HSE06 predicts that MnNi7 in Fm-3m, no. 225 (biaxial ε∥ = -1.5%, (001) plane) has a volume of 11.2 Å³ per atom.

HSE06+BSE gives K2HfF4BrCl in Cm, no. 8 (at a pressure of 1.5 GPa) an exciton binding energy (lowest direct state) of 2.108 eV, an energy of the first bright exciton of 4.896 eV and a refractive index at λ = 589 nm from the Bethe–Salpeter equation of 1.735.

PET-MAD-S 1.6 (machine-learned potential) gives ScHf2N in Cmmm, no. 65 an E_form of -0.97 eV per atom.

TPSS predicts that TiVSi2 in Pmc21, no. 26 has a volume of 13.7 Å³ per atom.

HISS predicts that VPd2Pt in P4/mmm has a volume of 14.8 Å³ per atom.

PBEsol gives AuIn2 in P4/mmm, no. 123 a resistivity ρ at 300 K of 16.4 micro-ohm cm. Experimentally, AuIn2 (Fm-3m) has a resistivity of 6.3 μΩ cm (273 K).

LDA predicts that Ga2AlBN4 in P-42m, no. 111 has an elastic constant C13 of 177.9 GPa, an elastic constant C33 of 350.2 GPa, an elastic constant C44 of 197.4 GPa, a polycrystalline Poisson's ratio ν (Hill average) of 0.244, an empirical-model Hv of 22.27 GPa and a longitudinal sound velocity vl (polycrystalline) of 9.168 km s⁻¹.

PET-OMat-S+D3(BJ) (machine-learned potential) gives ordered Rb0.5K0.5LiSe in P4mm, no. 99 a Hill shear modulus of 15.84 GPa, an E_VRH of 39.49 GPa, an elastic constant C11 of 53.71 GPa, an elastic constant C12 of 10.11 GPa, an elastic constant C13 of 16.70 GPa and an elastic constant C33 of 39.73 GPa.

BEEF-vdW gives LiAgGa2Te4 in I-42m, no. 121 an elastic constant C33 of 45.15 GPa, an elastic constant C44 of 16.75 GPa, a polycrystalline Poisson's ratio ν (Hill average) of 0.304, a longitudinal sound velocity vl (polycrystalline) of 3.175 km s⁻¹, a polycrystalline transverse sound velocity of 1.685 km s⁻¹ and an elastic-constant Debye temperature TD of 177.4 K.

PBEsol gives MgAl2O4 in R3m, no. 160 a calculated direct gap Eg,dir of 4.500 eV.

r2SCAN gives VW in Cmme, no. 67 a mean density of states in a window of roughly ±0.2 eV centred on EF of 0.776 states/eV per atom, a ⟨vF⟩ of 4.834 10⁵ m/s, a Hill shear modulus of 102.8 GPa, an E_VRH of 271.5 GPa, a polycrystalline Poisson's ratio ν (Hill average) of 0.321 and a longitudinal sound velocity vl (polycrystalline) of 5.418 km s⁻¹.

PBEsol predicts that Mn2FeSi in P4/mmm, no. 123 has a longitudinal sound velocity vl (polycrystalline) of 7.483 km s⁻¹, a polycrystalline transverse sound velocity of 4.066 km s⁻¹ and an elastic-constant Debye temperature TD of 614.3 K.

HSE06 predicts that Sr2LuSbO6 in C2/m, no. 12 (at the lattice parameters of Sr2LuBiO6) has a calculated energy band gap of 4.91 eV.

r2SCAN gives Sr2Cu2Zn in Immm, no. 71 a volume of 24.8 Å³ per atom.

PBEsol predicts that KRbSiF2Cl4 in Cm, no. 8 has a volume of 23.7 Å³ per atom.

PBEsol gives Rh2PdAl3 in P4/mmm (remark: without LO-TO splitting) a highest Γ-point phonon frequency of 376 cm^-1.

MS-B86bl predicts that theta-TaN in P-6m2 (+0.75% biaxial strain in the (10-10) plane) has a mean density of states in a window of roughly ±0.2 eV centred on EF of 0.031 states/eV per atom, an E(ε) − E(0) of 3.139 meV atom⁻¹ and a direction-averaged in-plane stress σip (positive for tension) of 5.768 GPa.

vdW-DF-cx predicts that AlIn3NP3 in Cm, no. 8 (remark: doubtful: it includes the strain energy of another functional's geometry) has an E_form of -0.27 eV per atom.

PBEsol predicts that Hf2MoIn in P4/mmm, no. 123 (at a pressure of 6 GPa) has a mean density of states in a window of roughly ±0.2 eV centred on EF of 0.548 states/eV per atom and a ⟨vF⟩ of 4.382 10⁵ m/s.

r2SCAN predicts that Cd3PBrI2 in Pm, no. 6 (+1.5% strain along the [010] axis, no transverse cell relaxation) has a mean distance to the closest neighbouring atom of 2.647 Å, a min. Br–1NN distance of 2.812 Å and a longest Br–neighbour distance in the first coordination sphere of 2.874 Å.

r2SCAN gives Th2N2Se in P-3m1 (+1% uniaxial strain along [1-100]) a static dielectric constant of 21.6.

PBEsol gives Ti5Ga in Cmmm, no. 65 an E_form of -0.22 eV per atom.

r2SCAN predicts that MoPt8 in I4/mmm, no. 139 has an E_form of -0.19 eV per atom.

r2SCAN gives HgIn4P4Se in R3m, no. 160 (remark: without LO-TO splitting) a highest Γ-point phonon frequency of 328 cm^-1.